Simulation summary

At the B3LYP-D4/C-PCM level, the aqueous cleavage of the Si-O bond of SiF2-O in the ring SiF2O(SiH2O)2 (a cluster model of strained SiO2) by acid hydrolysis with H3O⁺ (explicit solvation by 3 further H2O, 1 mol dm⁻³ etchant, by an associative mechanism) (remark: this method missed its lab check; probably too high, as the hydronium must stay beside the bond) shows a Gibbs energy rise at 25 °C (between the two points that set ωB97M-V's barrier) of 78.6 kJ/mol.

According to r2SCAN+rVV10, Se site substituted by SH in free-standing 2D 1T-PtSe2 (remark: not checked against measurements) has a formation energy when neutral (from α-S, H2 gas and solid Se) of 0.70 eV.